## Se5S (P1), uniaxial strain ∥ [001]: +1%
rev-vdW-DF2 results
average electron effective mass: 0.15 m_0

## Cd2STe (P3m1)
DFT-PBEsol results
atomic volume: 29 Å³ per atom

## MgNiZn (Imma)
SevenNet-l3i5 (machine-learned potential) results
frequency of the lowest Γ-point optical mode (negative values denote imaginary frequencies): 53.25 cm⁻¹

## Sr2VTaO6 (P4/mmm)
PET-OMat-S (machine-learned potential) results
isotropic shear modulus μ (Hill approximation): 77.48 GPa
VRH Young's modulus: 198.9 GPa
elastic stiffness c11: 259.8 GPa
elastic stiffness c12: 106.0 GPa
elastic stiffness c13: 80.71 GPa
elastic stiffness c33: 327.0 GPa

## HgCuTa2O6 (R32)
DFT-PBEsol results
atomic volume: 12 Å³ per atom

## Al2TaNbN4O2 (P1), under biaxial strain of +2% in the (001) plane
DFT-PBE results
strain-induced change in total energy: 6.189 meV atom⁻¹
average in-plane stress (tensile positive): 3.122 GPa

## Hf4SSe6Te (Pm)
PBE0 results
remark: doubtful: the run may have ended in a false, metastable or unconverged electronic or spin state
calculated energy band gap: 0.0 eV

## GeSiO4 (C2), +4.5% biaxial strain in the (001) plane, other dimensions held
DFT-PBE results
calculated energy band gap: 4.0 eV